First-principles data

When UPdCu<sub>4</sub> (F-43m, No. 216) is calculated with r²SCAN, the magnetization M is 0.0 μ_B/atom.
When FeCo<sub>4</sub>Ir<sub>15</sub> (P4/mmm, No. 123) is calculated with r²SCAN, the magnetization M is 0.0 μ_B/atom.
When MgCo<sub>6</sub>P<sub>4</sub> (P-6m2, No. 187) is calculated with r²SCAN, the magnetization M is 0.2 μ_B/atom.
We ran r²SCAN on GdFeB4 (Pbam) and found that its magnetization M is 0.9 μ_B/atom.
When La<sub>5</sub>In<sub>3</sub>Br (P6<sub>3</sub>/mcm, No. 193) is calculated with r²SCAN, the magnetization M is 0.0 μ_B/atom.
We ran r2SCAN+U+rVV10 on orthorhombic MnAgTl$_2$Br$_5$ (#36) and found that its magnetization M is 0.0 μ_B/atom.
When LiU2PuS4 (P2/m) is calculated with r²SCAN, the magnetization M is 0.0 μ_B/atom.
When NaCoPuCl<sub>6</sub> (P-31c, No. 163) is calculated with r2SCAN+U, the magnetization M is 0.0 μ_B/atom.
When BaTi<sub>8</sub>O<sub>16</sub> (P-1, No. 2) is calculated with r2SCAN+U, the magnetization M is 0.0 μ_B/atom.
We ran r²SCAN on Am<sub>3</sub>Si<sub>6</sub>N<sub>11</sub> (P4bm, No. 100) and found that its magnetization M is 0.9 μ_B/atom.
When Mn6(PO4)4·H2O (Cc) is calculated with r2SCAN+U, the magnetization M is 0.0 μ_B/atom.
We ran r²SCAN on Pd<sub>12</sub>Au<sub>3</sub>Ga (P4/mmm, No. 123) and found that its magnetization M is 0.0 μ_B/atom.